[harmonic transition-state theory on optB88-vdW//rev-vdW-DF2] surface reaction CH2NC(CH3)NC(ads) + O(ads) → CHNC(CH3)NC(ads) + OH(ads) on Ru(10-15) (remark: the same calculation in rev-vdW-DF2 missed its lab check on barriers): base-10 logarithm of the per-site forward rate constant in s⁻¹ at 200 °C and unit coverages = -5.0, base-10 logarithm of the per-site forward rate constant in s⁻¹ at 300 °C and unit coverages = -1.8, base-10 logarithm of the per-site forward rate constant in s⁻¹ at 400 °C and unit coverages = 0.4, log10(k_rev/s⁻¹) at 300 °C, per site at unit coverages = 0.8
[harmonic transition-state theory on RPBE//rev-vdW-DF2] *HCO → *CH + *O over Mo(110): log10 of the forward rate coefficient in s⁻¹ at 200 °C = 10.0, log10 of the forward rate coefficient in s⁻¹ at 300 °C = 10.6, log10 of the forward rate coefficient in s⁻¹ at 400 °C = 11.0, log10(k_rev/s⁻¹) at 300 °C, per site at unit coverages = -5.8
[harmonic transition-state theory on rev-vdW-DF2] reaction Mo((CH3)3CN)2(N(CH3)2)2* + H* → Mo((CH3)3CN)2(N(CH3)2)* + HN(CH3)2* on Mo/N-terminated β-Mo2N(001) (remark: this method missed its lab check on barriers; the program warned about an electronic state; the saddle is only one stage's, and another may be higher; DFT didn't follow the whole path): base-10 logarithm of the per-site forward rate constant in s⁻¹ at 200 °C and unit coverages = -5.6, base-10 logarithm of the per-site forward rate constant in s⁻¹ at 300 °C and unit coverages = -2.3, base-10 logarithm of the per-site forward rate constant in s⁻¹ at 400 °C and unit coverages = 0.0, log10(k_rev/s⁻¹) at 300 °C, per site at unit coverages = -2.5
[harmonic transition-state theory on RPBE//rev-vdW-DF2] the reaction CO* → C* + O* on Ir(111) precovered with 3.9 CH per nm², 1.03 nm² cell: log10 of the forward rate coefficient in s⁻¹ at 200 °C = -27.2, log10 of the forward rate coefficient in s⁻¹ at 300 °C = -20.4, log10 of the forward rate coefficient in s⁻¹ at 400 °C = -15.6, log10(k_rev/s⁻¹) at 300 °C, per site at unit coverages = -1.7, log10 of the reactive sticking probability at 300 °C, assuming no blocking by the layer = -23.3
[harmonic transition-state theory on r2SCAN+rVV10//rev-vdW-DF2] the reaction CCHC* → CHC* + C* on Rh(111) precovered with 4.0 CO per nm², 1.01 nm² cell (remark: the same calculation in rev-vdW-DF2 missed its lab check on clean surfaces' barriers; the slab's lower magnetic state isn't used): log10 of the forward rate coefficient in s⁻¹ at 200 °C = 0.9, log10 of the forward rate coefficient in s⁻¹ at 300 °C = 3.1, log10 of the forward rate coefficient in s⁻¹ at 400 °C = 4.7, log10(k_rev/s⁻¹) at 300 °C, per site at unit coverages = 2.4
[harmonic transition-state theory on optB88-vdW//rev-vdW-DF2] reaction Al(N(CH3)2)3* → Al(N(CH3)2)2* + N(CH3)2* on Al-terminated Al3Ta(110) (remark: the same calculation in rev-vdW-DF2 missed its lab check on barriers): log10 of the forward rate coefficient in s⁻¹ at 200 °C = 4.4, log10 of the forward rate coefficient in s⁻¹ at 300 °C = 5.8, log10 of the forward rate coefficient in s⁻¹ at 400 °C = 6.9, log10(k_rev/s⁻¹) at 300 °C, per site at unit coverages = 5.2, base-10 logarithm of the reactive sticking coefficient at 300 °C = 0.0
[harmonic transition-state theory on rev-vdW-DF2] SiO(ads) → O(ads) + Si(ads) on PtSi(011) (Si termination, cell axes b < a < c) (remark: this method missed its lab check on barriers): log10 of the forward rate coefficient in s⁻¹ at 200 °C = 1.1, log10 of the forward rate coefficient in s⁻¹ at 300 °C = 3.2, log10 of the forward rate coefficient in s⁻¹ at 400 °C = 4.7, base-10 logarithm of the reactive sticking coefficient at 300 °C = 0.0